Simulation summary

| Crystal | Case | Method | Remark | Result |
|---|---|---|---|---|
| sulfur segregated at the Mo(110)∥TiN(001) coincidence interface | 1 solute per 0.84 nm², 12:10 surface unit cell match, twist angle 26.2°, TiN strain -1.9% and -4.1% | DFT-r2SCAN | not checked against measurements; an idealized interface, with no sites tried inside the TiN; the fracture surfaces are metastable | free-surface segregation energy from a substitutional site in bulk Mo (negative if bound) (solute on the Mo fracture surface) -5.18 eV |
| bare monoclinic HfO2(-111) | one impact of a neutral 5 eV F atom, incident along the normal, on a line that passes 0.80 Å from O 1.2 Å below the top and 1.59 Å from Hf 1.2 Å below the top, slab at 0 K | r²SCAN molecular dynamics | the total energy wasn't well conserved; one trajectory, not a mean | greatest recoil energy of any of the slab's O atoms 2.79 eV; greatest recoil energy of any of the slab's Hf atoms 0.51 eV |
| an O vacancy in amorphous In-Ga-Zn oxide (In:Ga:Zn = 2:3:1) | 174-atom sample no. 1, Fermi level at the conduction band minimum, against ½O2 | DD-PBE0 | a learned potential made the glass; not checked against measurements | lowest formation energy plus long-range migration barrier (charge +2) 4.65 eV |
| Fe/TiN(111) (Ti-terminated, clean), single adatom | - | RPBE | the same calculation in r2SCAN+rVV10 missed its lab check on barriers; functionals disagree on its spin; the slab's magnetism may be an artefact | hopping diffusion barrier in the easiest direction 0.131 eV |
| gas-phase dissociative electron attachment e⁻ + Ta(NMe2)3 → Ta(NMe2)2 + NMe2⁻ | - | ωB97M-V//ωB97X-D3(BJ) | not checked against measurements | thermochemical threshold energy at 0 K 3.21 eV |
| gaseous MoPhCl5 | name: pentachloro(phenyl)molybdenum | ωB97X-D3(BJ) | - | Hirshfeld charge on the Mo atom 0.70 e; Hirshfeld charge on the phenyl ligand -0.03 e; least positive Hirshfeld charge on one Cl atom -0.16 e; most positive Hirshfeld charge on one Cl atom -0.10 e |
| wurtzite Ga0.75Sc0.25N with charge-compensating vacancies on 2.08% of cation sites and 2.08% of N sites | fully relaxed, one Ga35Sc12N47 SQS, lowest unconstrained polarization switching pathway found for 48 f.u. | DFT-PBEsol | not checked against measurements | switching barrier 82.8 meV per formula unit |
| amorphous SiO2 surface bearing 4.1 OH groups per nm² | reaction O-H* + HfCp(NMe2)3 → O-Hf(C5H5)(NMe2)2* + HNMe2 (HfCp(NMe2)3 = (cyclopentadienyl)tris(dimethylamido)hafnium) at a full inhibitor layer of trimethoxy(propyl)silane (bound by Si(nPr)(OMe)3 + H* → SiC5H13O2* + CH4O; 2.8 per nm²), less one molecule per cell,, simulation cell cross-section 1.45 nm² | ωB97M-V//r²SCAN+rVV10 | not checked against measurements; from a constrained structure, not a true saddle; one patch of a glass that a learned potential made; the slab has a lower form; the top may be a constrained point on the way into the layer | transition-state energy (relative to the separated reactants) -0.17 eV; shift of the transition-state energy by the inhibitor (inhibited less uninhibited surface, each at its best site) 1.54 eV |